Calculated properties

crystal  case  theory  result
intermediate of the gas-phase ligand exchange Pt(CH3)2(cod) + SiH2I2 → Pt(CH3)(cod)I + SiH2ICH3  singlet, whose only reacting bonds are the old Pt-C and the new Pt-I; cod: 1,5-cyclooctadiene  ωB97X-D3(BJ)  interatomic distance R(Pt-C) for the bond cleaved during the reaction 2.06 Å; Mayer bond index of the Pt-C bond that the reaction cleaves 1.01; interatomic distance R(Si-I) for the bond cleaved during the reaction 3.06 Å; Mayer bond index of the Si-I bond that the reaction cleaves 0.23; Pt–I distance (bond formed in the reaction) 2.72 Å; MBO(Pt–I) for the bond formed during the reaction 0.66
an intermediate of the gas-phase protolysis Pt(CH3)2CpI + HI → Pt(CH3)CpI2 + CH4  singlet, whose only reacting bonds are the old Pt-C and the new H-C  ωB97X-D3(BJ)  interatomic distance R(Pt-C) for the bond cleaved during the reaction 2.51 Å; Mayer bond index of the Pt-C bond that the reaction cleaves 0.36; interatomic distance R(H-I) for the bond cleaved during the reaction 2.83 Å; Mayer bond index of the H-I bond that the reaction cleaves 0.12; Pt–I distance (bond formed in the reaction) 3.92 Å; MBO(Pt–I) for the bond formed during the reaction 0.14
reactant complex of the gas-phase ligand exchange Pt(CH3)2(cod) + AlH(CH3)2 → PtH(CH3)(cod) + Al(CH3)3  singlet; cod: 1,5-cyclooctadiene  ωB97X-D3(BJ)  interatomic distance R(Pt-C) for the bond cleaved during the reaction 2.05 Å; Mayer bond index of the Pt-C bond that the reaction cleaves 0.99; interatomic distance R(Al-H) for the bond cleaved during the reaction 1.61 Å; Mayer bond index of the Al-H bond that the reaction cleaves 0.87; Pt–H distance (bond formed in the reaction) 3.15 Å; MBO(Pt–H) for the bond formed during the reaction 0.04